Q: What does DFT (r2SCAN) give for Zr4Fe4Ge7 (zirconium iron germanide) [I4/mmm, no. 139]?
A: The ρ_calc is 7.73 g/cm^3, the E_compound − E_competing phases is 0 meV per atom, the E_coh is 5.08 eV atom⁻¹ and the electronic density of states at the Fermi level N(EF) is 0.45 per eV per atom.

Task: estimate the DFT (r2SCAN) result for Pd5Zn2P (palladium zinc phosphide) [Pbam, no. 55].
Answer: magnetization M 0.00 μ_B/atom

Task: estimate the DFT (r2SCAN) result for Sc5AsSe4 [Immm, no. 71].
Answer: shear modulus μ 49 GPa and modulus of elasticity in tension 124 GPa

Q: What does HSE06, as a correction to r2SCAN+rVV10 give for the (11-20) face of CaZn2As2 (calcium zinc arsenide) [P-3m1, no. 164]?
A: The ionisation energy calculated with HSE06 is 4.21 eV and the electron affinity χ calculated with HSE06 is 2.93 eV.

Task: estimate the DFT (r2SCAN) result for RbYSe2 [P63/mmc].
Answer: magnetization M 0.00 μ_B/atom

Q: What does DFT (r2SCAN) give for Sn8Fe7MnCu16Se32 [I-42m, no. 121]?
A: The magnetization M is 0.00 μ_B/atom.

Q: What does hybrid DFT (HSE06) give for CaIr2O6 (calcium iridium oxide) [P-31m, no. 162]?
A: The enthalpy of formation is -1.22 eV atom⁻¹.

Task: estimate the DFT (r2SCAN) result for the (010) intermetallic AgZn2Al surface [Pmm2, no. 25] (remark: on the ZnAl side of (010), next to Al).
Answer: dissociative adsorption barrier of gas-phase CH4 (r2SCAN) 1.976 eV and CH4 dissociation TS energy (r2SCAN) 1.98 eV